{"compound": "monoclinic ZrO₂", "system": "substitutional Nb impurity at the Zr site, charge 0, spin 1/2, about C1 symmetry, nucleus: Zr with 7 O at 2.04 to 2.28 Å, 3.32 Å from the atom with the most spin", "method": "r²SCAN on HSE06 geometries", "remark": "hardly checked against measurements for such a metal; the isotropic part lacks core polarization; in a test radical the isotropic part was over 25% off the all-electron value", "⁹¹Zr dipolar hyperfine term T (A∥ = a_iso + 2T) [MHz]": -0.36}